Computed values

We ran DD-PBE0 on HSE06 geometries on the Hf_Al defect in AlN (charge 0, spin 1/2, about Cs symmetry, nucleus: N with 4 Al at 1.87 to 1.90 Å, 3.55 Å from the atom with the most spin) and found that its isotropic hyperfine parameter A_iso of ¹⁴N is 24.6 MHz, its dipolar hyperfine coupling T of ¹⁴N (A∥ = A_iso + 2T) is 1.68 MHz, its ¹⁴N NQCC is 0.14 MHz and its net spin within the atom's Voronoi cell is 0.047 electrons. When B on Ga's site next to Mn on Ga's site in wurtzite GaN (P63mc) (charge +1, spin 3/2, about C1 symmetry, nucleus: N with 1 Mn at 1.88 Å and 3 Ga at 2.00 to 2.01 Å, 1.88 Å from the atom with the most spin) is calculated with r2SCAN on HSE06 geometries (remark: in a test radical the isotropic part was over 25% off the all-electron value), the isotropic hyperfine parameter A_iso of ¹⁴N is -2.09 MHz and the dipolar hyperfine coupling T of ¹⁴N (A∥ = A_iso + 2T) is -1.82 MHz. We ran DD-PBE0 on HSE06 geometries on the Be_B defect in h-BN (P63/mmc) (at the measured lattice, charge 0, spin 1/2, about C2v symmetry, nucleus: N with 3 B at 1.44 to 1.45 Å, 4.24 Å from the atom with the most spin) and found that its isotropic hyperfine parameter A_iso of ¹⁴N is 1.86 MHz, its dipolar hyperfine coupling T of ¹⁴N (A∥ = A_iso + 2T) is 2.18 MHz, its ¹⁴N NQCC is 0.24 MHz and its net spin within the atom's Voronoi cell is 0.041 electrons.